When monoclinic GeO₂ in Cc is calculated with r2SCAN, the germanium 4s occupation number per atom is 0.5, the centroid of the occupied Ge 4s PDOS (E_VBM = 0) is -7.22 eV, the germanium 4p occupation number per atom is 0.9, the centroid of the occupied Ge 4p PDOS (E_VBM = 0) is -3.71 eV, the oxygen 2p occupation number per atom is 5.0 and the centroid of the occupied O 2p PDOS (E_VBM = 0) is -1.87 eV. We ran r2SCAN on orthorhombic Y₂Co₂Ga in Cmmm and found that its gallium 4p occupation number per atom is 2.4 and its mean energy of the filled gallium 4p states measured from the Fermi level is -1.85 eV. We ran r2SCAN+rVV10 on monoclinic Cs₂CeI₄Cl₂ in C2/m and found that its cesium 5p occupation number per atom is 6.0, its centroid of the occupied Cs 5p PDOS (E_VBM = 0) is -7.11 eV, its cerium 5d occupation number per atom is 2.1, its cerium 4f occupation number per atom is 1.0, its centroid of the occupied Ce 4f PDOS (E_VBM = 0) is -0.90 eV and its iodine 5p occupation number per atom is 5.4. We ran r2SCAN on Mn2Fe2NiIrGa2 in P-4m2 and found that its iridium 5d occupation number per atom is 8.1, its mean energy of the filled iridium 5d states measured from the Fermi level is -3.22 eV, its gallium 4s occupation number per atom is 1.3, its mean energy of the filled gallium 4s states measured from the Fermi level is -7.62 eV, its gallium 4p occupation number per atom is 2.7 and its mean energy of the filled gallium 4p states measured from the Fermi level is -3.90 eV.